{"formula": "Zn2FeH6", "sg": "Fm-3m, No. 225", "xc": "DFT (PBEsol)", "frequency of the lowest Γ-point optical mode (negative values denote imaginary frequencies) [cm⁻¹]": -409.4, "average high-frequency dielectric constant": 8.536, "orientationally averaged refractive index in the long-wavelength limit": 2.922, "optical birefringence (extraordinary minus ordinary)": 0.000}
{"formula": "Ca2ZnNi2", "sg": "Immm, No. 71", "case": "+1.6% equibiaxial strain in (100), other strain components zero", "xc": "r2SCAN meta-GGA", "frequency of the lowest Γ-point optical mode (negative values denote imaginary frequencies) [cm⁻¹]": 82.41}
{"formula": "15R-ZnS", "sg": "R3m", "case": "+3% biaxial strain in the (0001) plane", "xc": "r2SCAN meta-GGA", "frequency of the lowest Γ-point optical mode (negative values denote imaginary frequencies) [cm⁻¹]": 50.39}
{"formula": "Mg2Cd3S4Se", "sg": "Imm2, No. 44", "case": "(001) biaxial strain, ε = +1.5%", "xc": "r2SCAN meta-GGA", "frequency of the lowest Γ-point optical mode (negative values denote imaginary frequencies) [cm⁻¹]": 42.67, "average high-frequency dielectric constant": 4.848, "orientationally averaged refractive index in the long-wavelength limit": 2.202}
{"formula": "CuZnGaSe3", "sg": "Cm, No. 8", "xc": "DFT (PBEsol)", "frequency of the lowest Γ-point optical mode (negative values denote imaginary frequencies) [cm⁻¹]": 56.93}
{"formula": "NaAgS", "sg": "Cmme, No. 67", "xc": "PET-MAD-S 1.6+D3(BJ) (machine-learned potential)", "remark": "doubtful: it relaxed to a cell whose proportions differ from the given one's by over 8%", "frequency of the lowest Γ-point optical mode (negative values denote imaginary frequencies) [cm⁻¹]": 31.58}
{"formula": "Al6PAs5", "sg": "C222, No. 21", "xc": "GFN1-xTB (tight binding)", "frequency of the lowest Γ-point optical mode (negative values denote imaginary frequencies) [cm⁻¹]": 60.97}
{"formula": "tialite (aluminium titanate)", "case": "under uniaxial strain of +2.4% in the [010] direction", "xc": "DFT (PBEsol)", "frequency of the lowest Γ-point optical mode (negative values denote imaginary frequencies) [cm⁻¹]": 156.0, "average high-frequency dielectric constant": 4.170, "orientationally averaged refractive index in the long-wavelength limit": 2.042, "measured": "unstrained Al2TiO5 (orthorhombic, Cmcm): refractive index 1.98 (at 589 nm, least principal value)"}
{"formula": "MgCdPb2As4", "sg": "I-4", "case": "on the lattice of MgCdPb2P4", "xc": "SevenNet-l3i5 (machine-learned potential)", "frequency of the lowest Γ-point optical mode (negative values denote imaginary frequencies) [cm⁻¹]": 31.20}
{"formula": "dicopper tin trisulfide", "sg": "Imm2, No. 44", "case": "(001) biaxial strain, ε = -1%", "xc": "DFT (PBEsol)", "frequency of the lowest Γ-point optical mode (negative values denote imaginary frequencies) [cm⁻¹]": 65.34}
{"formula": "Zn2Ge2P2SbAs", "sg": "P1, No. 1", "case": "(001) biaxial strain, ε = +0.8%", "xc": "r2SCAN meta-GGA", "frequency of the lowest Γ-point optical mode (negative values denote imaginary frequencies) [cm⁻¹]": 77.13}
{"formula": "Hg4SeTe3", "sg": "R3m, No. 160", "xc": "r2SCAN meta-GGA", "frequency of the lowest Γ-point optical mode (negative values denote imaginary frequencies) [cm⁻¹]": 16.39}
{"formula": "Cs2TaOF5", "sg": "I4mm, No. 107", "xc": "r2SCAN meta-GGA", "frequency of the lowest Γ-point optical mode (negative values denote imaginary frequencies) [cm⁻¹]": 24.62, "average high-frequency dielectric constant": 2.148, "orientationally averaged refractive index in the long-wavelength limit": 1.466, "optical birefringence (extraordinary minus ordinary)": 0.036}
{"formula": "zirconium(IV) sulfide", "sg": "R-3m, No. 166", "case": "+1% equibiaxial strain in (0001), other strain components zero", "xc": "rVV10", "frequency of the lowest Γ-point optical mode (negative values denote imaginary frequencies) [cm⁻¹]": 19.10}
{"formula": "Ba4SbICl4", "sg": "Cm, No. 8", "case": "under uniaxial strain of +1% in the [010] direction", "xc": "r2SCAN meta-GGA", "frequency of the lowest Γ-point optical mode (negative values denote imaginary frequencies) [cm⁻¹]": 38.28, "average high-frequency dielectric constant": 3.851, "orientationally averaged refractive index in the long-wavelength limit": 1.962}
{"formula": "CaGa3Al4", "sg": "P4/mmm, No. 123", "xc": "HSE12", "frequency of the lowest Γ-point optical mode (negative values denote imaginary frequencies) [cm⁻¹]": 37.03}